Computed values

θ-Al2O3 (space group C2/m), Si on Al's site next to a vacancy of O, in its lowest form at each charge / DFT-r2SCAN (remark: not checked against measurements) / relaxation volume of the defect with charge -1, electron chemical potential at the VBM 0.1 Å³ / relaxation volume in charge state -1 with the Fermi level at the conduction band minimum -7.1 Å³ / biaxial strain coefficient of the formation energy ((001) plane, tensile strain positive) in charge state -1, Fermi energy at the valence-band maximum 6 meV/% / formation energy change per unit tensile strain under [100] uniaxial stress, q = -1, EF at the valence band maximum -25 meV/%
monoclinic HfO2 (space group P21/c), interstitial Cu, in the lowest form on its migration path / DFT-HSE06 (remark: not checked against measurements) / relaxation volume of the defect with charge +1, electron chemical potential at the VBM 6.1 Å³ / relaxation volume in charge state +1 with the Fermi level at the conduction band minimum 6.2 Å³